A top Cr atom (originally bonded to 5 O) carrying 2 CH3COO (the surface has 2 H on its O atoms) on (01-12)-oriented Cr2O3 with a clean surface (1.32 nm² surface cell) was studied in r²SCAN+rVV10 (remark: a state may be metastable), where its q_Bader(Cr) equals 1.85 e, its total Bader charge of the ligands equals -1.34 e, its displacement of the Cr atom toward the vacuum equals 0.09 Å, its bond length from the Cr atom to its nearest bonded surface atom equals 1.89 Å and its remaining surface coordination of the Cr atom, ligands excluded equals 4.